Calculated properties

1. ZrNi6Zn in #187: r²SCAN magnetization M 0.09 Bohr magnetons per atom
2. FeMn in #221: GGA-PBEsol magnetization M 1.51 Bohr magnetons per atom
3. BaGd2Se3 in #12: HISS magnetization M 0.00 Bohr magnetons per atom
4. NdAgSeTe in R-3m: GAM magnetization M 0.75 Bohr magnetons per atom
5. MnNi6Zn in #187, -1.2% [1-100] uniaxial strain: OFR2 magnetization M 0.78 Bohr magnetons per atom
6. Ru6CoNi3 in #99, under biaxial strain of -3.6% in the (001) plane, other dimensions fixed: GGA-PBEsol (remark: doubtful) magnetization M 0.07 Bohr magnetons per atom
7. Ba2LaRuO6 in #148: r2SCAN+SOC magnetization M 0.30 Bohr magnetons per atom
8. Fe3Al in #225, -2.4% [111] uniaxial strain: PBEsol+SOC magnetization M 1.42 Bohr magnetons per atom; vs measured: unstrained Fe3Al (Fm-3m): saturation moment per atom = 1.3 μB
9. BiI3-type FeCl3: MS2 (remark: not the ground state) magnetization M 0.25 Bohr magnetons per atom
10. CoPd5 in #187, under biaxial strain of +1.6% in the (0001) plane, other dimensions fixed: vdW-DF magnetization M 0.53 Bohr magnetons per atom
11. MnTiCl6 in #148: DFT-LDA magnetization M 0.62 Bohr magnetons per atom
12. Mn2C in #58: r2SCAN+SOC magnetization M 1.50 Bohr magnetons per atom
13. MnNi3Co in I4mm: HSE magnetization M 1.74 Bohr magnetons per atom
14. Cr7Pt in I4/mmm: SOGGA11 (remark: doubtful) magnetization M 0.43 Bohr magnetons per atom
15. VB2F8 in #12: HSE06+D3(BJ) magnetization M 0.27 Bohr magnetons per atom
16. TaZr3Co4 in Pmmm: BEEF-vdW magnetization M 0.11 Bohr magnetons per atom
17. Pb2CrReO6 in #225: AM05 (remark: doubtful) magnetization M 0.10 Bohr magnetons per atom
18. ZrVS2Se2 in #164, +2% biaxial strain parallel to (0001): rev-vdW-DF2 magnetization M 0.17 Bohr magnetons per atom
19. MnAuPd in #107: GGA-PBEsol (remark: not the ground state) magnetization M 1.35 Bohr magnetons per atom
20. Hf3Mn2Co2 in #12: BEEF-vdW magnetization M 0.98 Bohr magnetons per atom
21. Rb2PuCl6 in P-3m1: HISS magnetization M 0.44 Bohr magnetons per atom
22. NiAg in #51, opposite spins on successive (100) layers: GGA-PBEsol (remark: doubtful) magnetization M 0.13 Bohr magnetons per atom
23. PuF3 in #194, +2.4% [11-20] uniaxial strain: HSE magnetization M 1.25 Bohr magnetons per atom
24. K2NiPbO4 in #10, opposite spins on successive (010) layers: HISS magnetization M 0.00 Bohr magnetons per atom
25. Fe3PtPdNi7 in #47: AM05 magnetization M 1.15 Bohr magnetons per atom
26. CoAg6Al in #123, +2.25% biaxial strain parallel to (001): GGA-PBEsol magnetization M 0.00 Bohr magnetons per atom
27. Ba2MnP2O8 in #12: r²SCAN magnetization M 0.38 Bohr magnetons per atom
28. Co in P4132, -4.5% biaxial strain in the (110) plane, other dimensions held: r²SCAN magnetization M 1.74 Bohr magnetons per atom; vs measured: unstrained Co (phase not stated): saturation moment per atom = 1.72 μB (saturation, low temperature)
29. LaCrCl2F4 in #139, under biaxial strain of +2% in the (001) plane, other dimensions fixed: HSE magnetization M 0.38 Bohr magnetons per atom
30. Co7In in Fm-3m, at 5 GPa: DFT-LDA magnetization M 1.16 Bohr magnetons per atom
31. Pd9Ni2Au in #123, P = 3 GPa: DFT-LDA magnetization M 0.25 Bohr magnetons per atom
32. V3Ti2Se7Te3 in #156: vdW-DF2 magnetization M 0.21 Bohr magnetons per atom